First-principles data

1. B2 cobalt aluminide: MS2 density of states N(E) averaged over approximately EF ± 0.2 eV 0.381 states/eV per atom, mean Fermi velocity ⟨vF⟩ 2.749 10⁵ m/s
2. Sc3InO (Pm-3m): mBEEF density of states N(E) averaged over approximately EF ± 0.2 eV 0.729 states/eV per atom
3. vanadium-gallium (Pm-3n), on the lattice of Nb3Ga: hybrid DFT (HSE06) density of states N(E) averaged over approximately EF ± 0.2 eV 0.289 states/eV per atom, spin polarization near the Fermi level -24.32 %, maximum local spin moment 1.263 μ_B
4. Sn2GeSi (P3m1): BEEF-vdW density of states N(E) averaged over approximately EF ± 0.2 eV 0.159 states/eV per atom
5. In4NAs3 (P3m1), on the lattice of In4NP3: DFT (PBEsol) density of states N(E) averaged over approximately EF ± 0.2 eV 0.087 states/eV per atom
6. Ti2Ge (I4/mmm): DFT (PBEsol) density of states N(E) averaged over approximately EF ± 0.2 eV 0.916 states/eV per atom, Drude plasma energy ħω_p averaged over directions 3.839 eV, ωp (basal plane) 4.071 eV, free-carrier plasma energy in the c direction 3.329 eV, direction-averaged resistivity scaling figure of merit (ρ0λ) 10.96 10⁻¹⁶ Ω m², bulk resistivity × MFP, basal plane 9.935 10⁻¹⁶ Ω m²
7. CaMg2La (Fm-3m): DFT (r2SCAN) density of states N(E) averaged over approximately EF ± 0.2 eV 0.858 states/eV per atom, mean Fermi velocity ⟨vF⟩ 3.789 10⁵ m/s, G_VRH 19.49 GPa, E_Hill 48.35 GPa, elastic stiffness coefficient c11 43.92 GPa, elastic stiffness coefficient c12 24.61 GPa
8. AgZnIn2 (Amm2): DFT (PBEsol) density of states N(E) averaged over approximately EF ± 0.2 eV 0.313 states/eV per atom, mean Fermi velocity ⟨vF⟩ 11.78 10⁵ m/s, G_VRH 20.51 GPa, E_Hill 55.54 GPa, Drude plasma energy ħω_p averaged over directions 8.160 eV, direction-averaged resistivity scaling figure of merit (ρ0λ) 9.861 10⁻¹⁶ Ω m²
9. Ti3Ru4Pt (Pmmm): DFT (PBEsol) density of states N(E) averaged over approximately EF ± 0.2 eV 0.628 states/eV per atom
10. W4Si3Ge (C2/m): hybrid DFT (HSE06) density of states N(E) averaged over approximately EF ± 0.2 eV 0.441 states/eV per atom
11. MoAs2 (P63/mmc), on the lattice of CrAs2: AM05 density of states N(E) averaged over approximately EF ± 0.2 eV 0.174 states/eV per atom
12. NiZnAs (P4/nmm): DFT (LDA) density of states N(E) averaged over approximately EF ± 0.2 eV 0.431 states/eV per atom
13. NbPtAg4 (F-43m): DFT (PBEsol) density of states N(E) averaged over approximately EF ± 0.2 eV 0.703 states/eV per atom
14. NiLi (Pm-3m): hybrid DFT (HSE06) density of states N(E) averaged over approximately EF ± 0.2 eV 0.472 states/eV per atom, mean Fermi velocity ⟨vF⟩ 6.398 10⁵ m/s
15. MgRhPdZn (F-43m): DFT (PBEsol) density of states N(E) averaged over approximately EF ± 0.2 eV 0.305 states/eV per atom, mean Fermi velocity ⟨vF⟩ 6.642 10⁵ m/s, G_VRH 68.61 GPa, E_Hill 178.7 GPa, elastic stiffness coefficient c11 210.6 GPa, elastic stiffness coefficient c12 120.5 GPa
16. Co3Al2Ge2 (Immm), -0.5% biaxial strain in the (100) plane: LAK density of states N(E) averaged over approximately EF ± 0.2 eV 0.400 states/eV per atom
17. HfIn3N4 (Pm-3m), +1.6% biaxial strain in the (110) plane, other dimensions held: DFT (r2SCAN) density of states N(E) averaged over approximately EF ± 0.2 eV 0.270 states/eV per atom, E(ε) − E(0) 8.071 meV per atom, half-trace of the in-plane stress tensor (compression negative) 6.186 GPa
18. Zr3Ti3Ge2As (P-62m), +2% biaxial strain in the (0001) plane, other dimensions held: r2SCAN+D3(BJ) density of states N(E) averaged over approximately EF ± 0.2 eV 0.365 states/eV per atom, E(ε) − E(0) 14.34 meV per atom, half-trace of the in-plane stress tensor (compression negative) 6.302 GPa
19. SrRhAl6 (P4/mmm): hybrid DFT (HSE06) density of states N(E) averaged over approximately EF ± 0.2 eV 0.315 states/eV per atom
20. HfZn3Ga3 (R-3m): DFT (r2SCAN) density of states N(E) averaged over approximately EF ± 0.2 eV 0.271 states/eV per atom
21. K6Cd3O (C2/m): DFT (LDA) density of states N(E) averaged over approximately EF ± 0.2 eV 0.524 states/eV per atom
22. Si7C (P-4m2), -2.4% biaxial strain in the (110) plane: GFN1-xTB (tight binding) density of states N(E) averaged over approximately EF ± 0.2 eV 0.035 states/eV per atom, E(ε) − E(0) 10.62 meV per atom, half-trace of the in-plane stress tensor (compression negative) -3.817 GPa
23. Ta2PdAu3 (P4mm): OFR2 density of states N(E) averaged over approximately EF ± 0.2 eV 0.618 states/eV per atom
24. Ti3TaAl2C2 (P3m1): r2SCAN+D3(BJ)-ATM+SOC density of states N(E) averaged over approximately EF ± 0.2 eV 0.339 states/eV per atom
25. RhPtAs (F-43m): vdW-DF3-opt1 density of states N(E) averaged over approximately EF ± 0.2 eV 0.800 states/eV per atom, mean Fermi velocity ⟨vF⟩ 2.984 10⁵ m/s, elastic stiffness coefficient c11 186.1 GPa, elastic stiffness coefficient c12 200.0 GPa, elastic stiffness coefficient c44 49.09 GPa
26. ZrHfZn (I4mm), on the lattice of ZrTiZn: N12 density of states N(E) averaged over approximately EF ± 0.2 eV 0.925 states/eV per atom, mean Fermi velocity ⟨vF⟩ 3.388 10⁵ m/s
27. AuAgIn4 (P4/mmm): DFT (r2SCAN) density of states N(E) averaged over approximately EF ± 0.2 eV 0.341 states/eV per atom
28. AgNiP (F-43m): hybrid DFT (HSE06) density of states N(E) averaged over approximately EF ± 0.2 eV 0.461 states/eV per atom, mean Fermi velocity ⟨vF⟩ 8.576 10⁵ m/s
29. MgScCuZn (F-43m): DFT (r2SCAN) density of states N(E) averaged over approximately EF ± 0.2 eV 0.502 states/eV per atom, mean Fermi velocity ⟨vF⟩ 5.622 10⁵ m/s
30. Zr2NiSi2 (Immm): DFT (PBEsol) density of states N(E) averaged over approximately EF ± 0.2 eV 0.688 states/eV per atom, G_VRH 108.0 GPa, E_Hill 266.2 GPa, polycrystalline Poisson's ratio ν (Hill average) 0.233, aggregate compressional wave velocity VP 7.008 km s⁻¹, polycrystalline transverse sound velocity 4.137 km s⁻¹
31. TaAu (P4/nmm): DFT (LDA) density of states N(E) averaged over approximately EF ± 0.2 eV 0.783 states/eV per atom
32. Ca6InGaO2 (Fm-3m), at 1 GPa: PBEsol+D3(BJ) density of states N(E) averaged over approximately EF ± 0.2 eV 0.739 states/eV per atom